We ran rev-vdW-DF2 on the cleavage of the N,N'-dimethylacetamidinate ligand from AlH(Me-amd) adsorbed on Ru(0001) (both fragments remaining adsorbed) (Me-amd: N,N'-dimethylacetamidinate) (remark: this method puts whole depositions too far uphill) and found that its ΔE_rxn (species adsorbed separately) is 0.28 eV.